Simulation summary

ordered Ba₀.₅Sr₀.₅Si [No. 26]
functional: r²SCAN
plasma energy ħω_p: 1.69 eV
rms electron group velocity at EF: 4.08 ×10⁵ m/s
ρ0 × λ: 74.7 ×10⁻¹⁶ Ω m²
minimum plasma frequency: 1.12 eV
largest principal plasma frequency: 2.27 eV
ρλ along the most favorable axis: 46.7 ×10⁻¹⁶ Ω m²

Sc4GeC2Sb [P-6m2]
functional: r²SCAN
zz component of the Sb electric-field-gradient tensor in its principal axis system: -35.8 ×10²¹ V/m²
EFG asymmetry parameter η at the Sb site: 0.00
magnitude of the Sb quadrupole coupling constant: 470 MHz
highest ν_NQR(Sb): 141 MHz

Ga₄SnSb₂Se [No. 121]
functional: r²SCAN+rVV10
heat of formation: -0.2 eV/atom

LiEuPS₄ [No. 142]
functional: r²SCAN
average Li Bader charge: 0.88 e
average Eu Bader charge: 1.56 e
average P Bader charge: 1.51 e
average S Bader charge: -0.99 e